DFT results

| Crystal | Method | Remark | Result |
|---|---|---|---|
| Pb-terminated PbTiO3(100) covered by Co(0001) | r2SCAN+rVV10 | - | equilibrium interfacial distance d0 2.30 Å |
| I4/mmm WSi2(110) on R-3c Ga2O3(0001) | r2SCAN+rVV10 | this method failed a lab check: work of separation | work of separation per unit area 1.31 J m-2 |